Y8CAs3S3 (R-3m)
functional: r2SCAN
plasma frequency: 3.13 eV
rms Fermi velocity: 4.86 ×10⁵ m/s
resistivity times mean free path: 26.3 ×10⁻¹⁶ Ω m²
lowest plasma frequency: 2.93 eV
highest plasma frequency: 3.22 eV
resistivity times mean free path along best axis: 24.8 ×10⁻¹⁶ Ω m²

NbCoNiZn (F-43m)
functional: r2SCAN
remark: metallic, and in good metals electrons carry most of the heat
bulk over shear modulus: 2.12
longitudinal sound speed: 5.92 km/s
transverse sound speed: 3.19 km/s
mean sound speed: 3.56 km/s
Debye temperature: 450 K
minimum lattice thermal conductivity: 1.2 W/(m K)